Calculated properties

## orthorhombic Mg₂Zn₅O₇ (Imm2, #44), Imm2 configuration, 43% heteroatomic pairs
PBEsol results
volume per atom: 11.8 Å3/atom

## TiSn₃Se₈, sheet, uniaxial strain of +0.75% in the sheet plane, transverse to the shortest primitive vector
MS0 results
calculated Eg: 0.25 eV

## V3Ga (P63/mmc), on the lattice of V3Sn
r²SCAN+rVV10 results
net magnetic moment μ: 0.53 μ_B/atom

## orthorhombic Ir₂NiCuAl₆ (Amm2, #38), 2.5 GPa
r2SCAN results
lattice parameter along the a axis: 4.385 Å
b-axis lattice constant: 4.386 Å
cell length c: 13.87 Å
ρ: 8.328 g cm⁻³
nearest-neighbor distance averaged over all atoms: 2.535 Å
smallest first-neighbour distance of nickel: 2.492 Å

## orthorhombic Ru₃CoAl₄ (Cmmm, #65)
r2SCAN results
volume per atom: 12.8 Å3/atom

## tetragonal CoNi₂Al₃ (P4/mmm, #123), at the lattice parameters of CoNi₂Ga₃
PBEsol results
DOS within ~0.2 eV of EF: 0.478 states/eV per atom
polycrystalline shear modulus in the Voigt-Reuss-Hill approximation: 86.69 GPa
Hill Young's modulus EH: 222.2 GPa
C12: 117.2 GPa
C13: 142.6 GPa
C44: 129.9 GPa

## HfZrI4Cl2 (C2), -1% biaxial strain in the (001) plane
optB88-vdW results
remark: doubtful
DOS within ~0.2 eV of EF: 0.504 states/eV per atom

## hexagonal Pt₂In (P6₃/mmc, #194), (0001) in-plane biaxial strain of -1%
r2SCAN results
lattice parameter along the a axis: 4.502 Å
cell length c: 5.705 Å
ρ: 16.75 g cm⁻³
nearest-neighbor distance averaged over all atoms: 2.684 Å
smallest first-neighbour distance of platinum: 2.599 Å
largest Pt–ligand distance in the first coordination shell: 2.965 Å

## cubic NbV₄Rh (F4̄3m, #216), uniaxially strained by -3% along [001]
LDA results
volume per atom: 13.4 Å3/atom

## trigonal CdMg₅SSe₅ (P3m1, #156)
PET-MAD-S 1.6 (machine-learned potential) results
remark: without LO-TO splitting
highest Γ-point phonon frequency: 370 cm⁻¹

## monoclinic CdSbSe₂Cl (C2/m, #12)
HSE06 results
average first-shell bond length around the Se site: 2.845 Å

## trigonal SnPt₂S₃Se₃ (P3m1, #156)
r2SCAN results
calculated Eg^dir: 1.107 eV